Simulation summary

Q: What does DFT-r2SCAN give for an O atom (bonded to 1 In, 1 Ga and 2 Zn; 2.64 Å from the defect) at interstitial H (charge -1; as a hydroxyl; nearest metals Ga at 2.3 Å, Ga at 2.4 Å, Zn at 2.4 Å, In at 2.6 Å and Zn at 2.7 Å) in amorphous InGaZnO4 (a-InGaZnO4) (remark: not checked against measurements; a learned potential made the glass; it may ionize in a larger cell; metals trap two of the electrons, and in HSE06 such forms are almost never as stable as charge +1; includes a lasting rearrangement of the glass; without the cell's charged background, about 0.2 eV higher per unit of positive charge; with the core hole its sign may differ)?
A: The O 1s binding energy shift in the initial-state approximation, relative to the O mean in the pristine film is 0.27 eV and the initial-state ΔBE(O 1s) vs. the same atom without the defect is 0.25 eV.